{"compound": "Pd6PtGe2", "space_group": "R-3m", "method": "r²SCAN", "ε1 at 633 nm": -7.9, "imaginary part of the dielectric function at 633 nm": 22}
{"compound": "Cr2TiO5", "space_group": "C2/c", "method": "r2SCAN+U shifted to the HSE06 gap", "refractive index extrapolated to infinite wavelength": 2.33, "high-frequency dielectric constant": 5.41, "RI at 589 nm": 2.43, "double refraction at long wavelengths": 0.151, "double refraction for 589 nm light": 0.173, "Abbe number Vd": 15}